First-principles data

[r2SCAN] ZrC (Fm-3m), vacancy-mediated migration of potassium, on Zr's site, paired with a vacancy of Zr (remark: not checked against measurements; a lower path may be missing; activation energies built on it missed their lab check): 3D migration barrier = 4.39 eV, E_saddle,max (solute hops) − E_min (solute–vacancy pair) = 4.39 eV
[RPBE] diffusion of the interstitial N along the (011) twin boundary in C54 TiSi2, with a the shortest axis and c the longest (remark: not checked against measurements): activation energy for migration along [100] = 0.91 eV, activation energy for migration along [01-1] = 0.84 eV, migration barrier along the easiest direction, referenced to bulk = 0.02 eV, migration barrier in the easiest direction minus the bulk's, plus the segregation energy = -0.26 eV
[optB86b-vdW on r2SCAN geometries] OsAl (Pm-3m), vacancy-mediated migration of beryllium, on Al's site, paired with a vacancy of Al (remark: not checked against measurements; an upper bound; activation energies built on it missed their lab check): 3D migration barrier = 3.37 eV, E_saddle,max (solute hops) − E_min (solute–vacancy pair) = 2.83 eV
[r2SCAN] Ru2Al3 (I4/mmm), Mg migration by the vacancy mechanism, on Ru's site, paired with a vacancy of Ru (remark: not checked against measurements; an upper bound; activation energies built on it missed their lab check): in-plane migration barrier, (001) plane = 3.24 eV, upper bound on the migration barrier for three-dimensional diffusion = 6.56 eV, E_saddle,max (solute hops) − E_min (solute–vacancy pair) = 2.25 eV
[r2SCAN] NbAl3 (I4/mmm), Mg migration by the vacancy mechanism, on Al's site, paired with a vacancy of Al (remark: not checked against measurements; activation energies built on it missed their lab check): in-plane migration barrier, (001) plane = 1.17 eV, upper bound on the migration barrier for three-dimensional diffusion = 1.55 eV, E_saddle,max (solute hops) − E_min (solute–vacancy pair) = 0.93 eV
[RPBE on r2SCAN geometries] Nb4N3 (I4/mmm), interstitial germanium (Ge_i) diffusion (remark: not checked against measurements; a lower path may be missing): in-plane migration barrier, (001) plane = 3.74 eV, upper bound on the migration barrier for three-dimensional diffusion = 5.33 eV, formation energy of the highest transition state for Ge migration, referenced to bulk Ge = 7.35 eV
[r2SCAN] Ni2Al3 (P-3m1), vacancy-mediated migration of chromium, on Al's site, paired with a vacancy of Al (remark: not checked against measurements; an upper bound; activation energies built on it missed their lab check): in-plane migration barrier, (001) plane = 0.75 eV, upper bound on the migration barrier for three-dimensional diffusion = 1.28 eV, E_saddle,max (solute hops) − E_min (solute–vacancy pair) = 0.52 eV
[PBEsol on r2SCAN geometries] Mo3Al (Pm-3n), vacancy-mediated migration of cadmium, on Mo's site, paired with a vacancy of Mo (remark: not checked against measurements; an upper bound; activation energies built on it missed their lab check): Em along [010] = 3.97 eV, upper bound on the migration barrier for three-dimensional diffusion = 4.43 eV, E_saddle,max (solute hops) − E_min (solute–vacancy pair) = 2.59 eV
[RPBE on r2SCAN geometries] Ti2AlN (P63/mmc), Li migration by the vacancy mechanism, on Al's site, paired with a vacancy of Al (remark: not checked against measurements; activation energies built on it missed their lab check): in-plane migration barrier, (001) plane = 0.74 eV, E_saddle,max (solute hops) − E_min (solute–vacancy pair) = 0.64 eV
[PBEsol on r2SCAN geometries] Ag (Fm-3m), Al migration by the vacancy mechanism, on Ag's site, paired with a vacancy of Ag (remark: not checked against measurements): 3D migration barrier = 0.58 eV, E_saddle,max (solute hops) − E_min (solute–vacancy pair) = 0.56 eV, binding energy of the solute–vacancy pair (positive values mean binding) = -0.05 eV
[r2SCAN] Ni3Si (Pm-3m), Ti migration by the vacancy mechanism, on Ni's site, paired with a vacancy of Ni (remark: not checked against measurements; an upper bound; activation energies built on it missed their lab check): 3D migration barrier = 1.17 eV, E_saddle,max (solute hops) − E_min (solute–vacancy pair) = 0.40 eV
[PBEsol] diffusion of the pair of substitutional Mg and a vacancy on Si sites along the coincidence interface of tetragonal MoSi2(110) with Ti-terminated TiN(111), matched at 4:9 surface cells, rotated by 0.1°, TiN strained by 0.9% and 0.6% (remark: the same calculation in r2SCAN missed its lab check; an idealized interface): activation energy for migration along [-111] = 2.09 eV, Ea for in-plane migration perpendicular to [-111] = 2.09 eV, migration barrier along the easiest direction, referenced to bulk = 1.25 eV